amorphous In-Zn oxide (In:Zn = 1:1), O atom (bonded to 3 In and 1 Zn; 3.94 Å from the defect) at an O vacancy holding one H (charge -1; as H on metal; the missing O was bonded to 1 In and 2 Zn; nearest metals Zn at 1.7 Å, Zn at 1.9 Å, In at 2.1 Å, Zn at 3.3 Å and Zn at 3.5 Å)
functional: LAK on r2SCAN geometries
remark: such values missed their lab check; a learned potential made the glass; it may ionize in a larger cell; metals trap two of the electrons, and in HSE06 such forms are almost never as stable as charge +1
quadrupole coupling C_Q of ¹⁷O: -1.29 MHz

(2×1)-reconstructed Si(100) surface with each dimer atom capped by a single H, etch step F2(g) → F (on the site's neighbour Si) + F (on the site's own Si), with the surface's Si-Si parted (the first reaction of F2 near the Si-Si dimer bond of (*Si)2(*SiH)SiH; doped with As; As in place of a subsurface Si, two bonds from the site), 1.18 nm² cell
functional: r2SCAN+rVV10
remark: this method missed its lab check on barriers; another bond may react more easily; for very heavy doping, and the dopant's effect is uncertain by about 0.1 eV; no saddle was found
activation barrier (from the start of the path): 0.00 eV

HF/4H-SiC(11-20) at 7.5 HF nm⁻², from the clean surface, removal of one surface atom as CF4(g), 1.07 nm² cell
functional: RPBE//r2SCAN+rVV10
remark: not checked against measurements; an upper bound
removal energy (at the easiest site found, with any ligands taken from the surface): 11.92 eV

amorphous multicomponent oxide with In, Ga and Zn cations in a mole ratio of 1:3:6, In atom (neighbours O at 2.05, 2.08, 2.16, 2.22 and 2.22 Å; nearest metal Zn at 2.97 Å; 2.37 Å from the defect) at an O vacancy (charge +2; the missing O was bonded to 1 In and 3 Zn; nearest metals Zn at 2.2 Å, Zn at 2.2 Å, Zn at 2.3 Å, In at 2.4 Å and Zn at 3.0 Å)
functional: DFT-r2SCAN
remark: not checked against measurements; a learned potential made the glass; includes a lasting rearrangement of the glass; without the cell's charged background, about 0.2 eV higher per unit of positive charge; with the core hole its sign may differ
initial-state In 1s binding-energy shift (relative to its element's mean in the defect-free film): 0.22 eV
initial-state In 1s binding-energy shift (relative to the same atom without the defect): 0.66 eV